Computed values

Eliashberg theory (on r²SCAN's linear response, with PBEsol's spin-orbit correction) predicts that TiW3P4 (space group Pm) has a linear specific heat coefficient γel (r2SCAN, incl. any SOC correction) of 20.56 mJ/(mol K²), an anisotropic Eliashberg Tc (r2SCAN, with any spin-orbit correction) of 8.0 K, a λep of 1.06, an isotropic Migdal–Eliashberg critical temperature of 7.2 K, a relative width of the superconducting gap distribution on the Fermi surface in r2SCAN, with any spin-orbit coupling correction of 67 % and a r2SCAN London penetration depth λL in the clean limit, including any SOC correction of 95 nm.
Eliashberg theory (on r²SCAN's linear response, with PBEsol's spin-orbit correction) gives Al₃MoHf₂ (space group R3̄m, #166) a linear specific heat coefficient γel (r2SCAN, incl. any SOC correction) of 11.74 mJ/(mol K²), an anisotropic Eliashberg Tc (r2SCAN, with any spin-orbit correction) of 0.7 K, a λep of 0.43, an isotropic Migdal–Eliashberg critical temperature of 0.5 K, a r2SCAN London penetration depth λL in the clean limit, including any SOC correction of 63 nm and a clean-limit coherence length (r2SCAN, with any SOC correction) of 759 nm.
r²SCAN with the coupling to phonons gives AlNbTiC (space group P3̄m1, #164) a linear specific heat coefficient γel (r2SCAN, incl. any SOC correction) of 2.93 mJ/(mol K²).
r²SCAN with the coupling to phonons predicts that InZn₂Zr (space group P4/mmm, #123) has a linear specific heat coefficient γel (r2SCAN, incl. any SOC correction) of 3.87 mJ/(mol K²).
r²SCAN with the coupling to phonons predicts that Ba2RhCu (space group P63/mmc) has a linear specific heat coefficient γel (r2SCAN, incl. any SOC correction) of 3.28 mJ/(mol K²).
r²SCAN with the coupling to phonons gives Ti₂GeH (space group I4/mcm, #140) a linear specific heat coefficient γel (r2SCAN, incl. any SOC correction) of 5.37 mJ/(mol K²).
r²SCAN with the coupling to phonons gives Ti₂CN (space group R3̄m, #166) a linear specific heat coefficient γel (r2SCAN, incl. any SOC correction) of 4.51 mJ/(mol K²).
r²SCAN with the coupling to phonons predicts that Al₂Ti₄CO (space group P3̄m1, #164) (spin-orbit: if heavy) has a linear specific heat coefficient γel (r2SCAN, incl. any SOC correction) of 9.97 mJ/(mol K²).
r²SCAN with the coupling to phonons gives Cd₂Ho (space group P6/mmm, #191) a linear specific heat coefficient γel (r2SCAN, incl. any SOC correction) of 7.40 mJ/(mol K²).
Eliashberg theory (on r²SCAN's linear response, with PBEsol's spin-orbit correction) gives Sc5Sn3 (space group P63/mcm) a linear specific heat coefficient γel (r2SCAN, incl. any SOC correction) of 15.05 mJ/(mol K²), an anisotropic Eliashberg Tc (r2SCAN, with any spin-orbit correction) of 0.0 K, a λep of 0.19, a r2SCAN superconducting transition temperature from isotropic Eliashberg theory including any spin-orbit correction of 0.0 K, a product λ⟨ω²⟩ of EPC constant and mean square phonon frequency in r2SCAN, with any SOC correction of 86 meV² and a logarithmic average phonon frequency ω_log of 18.0 meV.
r²SCAN with the coupling to phonons predicts that NiNbAs₂ (space group Pnma, #62) has a linear specific heat coefficient γel (r2SCAN, incl. any SOC correction) of 4.40 mJ/(mol K²).
Eliashberg theory (on r²SCAN's linear response, with PBEsol's spin-orbit correction) predicts that MoTaB₂ (space group Amm2, #38) has a linear specific heat coefficient γel (r2SCAN, incl. any SOC correction) of 5.56 mJ/(mol K²), an anisotropic Eliashberg Tc (r2SCAN, with any spin-orbit correction) of 3.7 K, a λep of 0.55, an isotropic Migdal–Eliashberg critical temperature of 3.5 K, a relative width of the superconducting gap distribution on the Fermi surface in r2SCAN, with any spin-orbit coupling correction of 26 % and a r2SCAN London penetration depth λL in the clean limit, including any SOC correction of 42 nm.
Eliashberg theory (on r²SCAN's linear response, with PBEsol's spin-orbit correction) gives Hf₂GeN (space group P6₃/mmc, #194) a linear specific heat coefficient γel (r2SCAN, incl. any SOC correction) of 4.96 mJ/(mol K²), an anisotropic Eliashberg Tc (r2SCAN, with any spin-orbit correction) of 2.5 K, a λep of 0.58, an isotropic Migdal–Eliashberg critical temperature of 2.2 K, a relative width of the superconducting gap distribution on the Fermi surface in r2SCAN, with any spin-orbit coupling correction of 64 % and a r2SCAN London penetration depth λL in the clean limit, including any SOC correction of 41 nm.
r²SCAN with the coupling to phonons predicts that In₄RhBa (space group Pmma, #51) has a linear specific heat coefficient γel (r2SCAN, incl. any SOC correction) of 4.98 mJ/(mol K²).
r²SCAN with the coupling to phonons gives ZrNbC2 (space group C2/m) (spin-orbit: if heavy) a linear specific heat coefficient γel (r2SCAN, incl. any SOC correction) of 4.20 mJ/(mol K²).
r²SCAN with the coupling to phonons predicts that SrNdSi4 (space group I-4m2) has a linear specific heat coefficient γel (r2SCAN, incl. any SOC correction) of 7.58 mJ/(mol K²).